zinc-blende GeSi (F-43m), K on Si's site
functional: r2SCAN
remark: this charge state isn't settled
QTAIM charge of the K atom with the defect in the -2 charge state: 0.68 e

CuAu-ordered GaAlAs2 (P-4m2), interstitial K, an ordered alloy
functional: r2SCAN
remark: this charge state isn't settled
QTAIM charge of the K atom with the defect in the -1 charge state: 0.72 e

monoclinic HfO2, K_i center
functional: r2SCAN
remark: this charge state isn't settled
QTAIM charge of the K atom with the defect in the +1 charge state: 0.69 e
QTAIM charge of the K atom with the defect in the -1 charge state: 0.56 e

wurtzite ZnO, K_i center
functional: r2SCAN
QTAIM charge of the K atom with the defect in the +1 charge state: 0.74 e

α-Al2O3, K_i center
functional: r2SCAN
QTAIM charge of the K atom with the defect in the +1 charge state: 0.60 e

zincblende GaAs, K_i center
functional: r2SCAN
QTAIM charge of the K atom with the defect in the +1 charge state: 0.60 e

4H-SiC, K_Si center, on the 2a site with 4 C neighbours at a mean 1.88 Å
functional: r2SCAN
remark: this charge state isn't settled
QTAIM charge of the K atom with the defect in the +1 charge state: 0.71 e

zinc indium gallium oxide ZnInGaO4 (R3m), K_Ga center
functional: r2SCAN
QTAIM charge of the K atom with the defect in the -2 charge state: 0.77 e

cubic Y2O3, K_i center
functional: r2SCAN
remark: this charge state isn't settled
QTAIM charge of the K atom with the defect in the +1 charge state: 0.73 e
QTAIM charge of the K atom with the defect in the -1 charge state: 0.71 e

tetragonal perovskite BaTiO3, K_Ba center
functional: r2SCAN
remark: the perfect host is probably unstable at 0 K
QTAIM charge of the K atom with the defect in the -1 charge state: 0.83 e

rhombohedral GeTe, K_i center
functional: r²SCAN+rVV10
remark: the guest may have taken a host atom's site
QTAIM charge of the K atom with the defect in the +1 charge state: 0.73 e

rutile SnO2, K_Sn center
functional: r2SCAN
QTAIM charge of the K atom with the defect in the -3 charge state: 0.80 e

tungstenite (WS2) (P63/mmc), K_W center
functional: r²SCAN+rVV10
remark: this charge state isn't settled
QTAIM charge of the K atom with the defect in the -1 charge state: 0.63 e
QTAIM charge of the K atom with the defect in the -3 charge state: 0.60 e

C (Fd-3m), K_i center
functional: r2SCAN
remark: this charge state isn't settled
QTAIM charge of the K atom with the defect in the -1 charge state: 0.48 e
QTAIM charge of the K atom with the defect in the -2 charge state: 0.48 e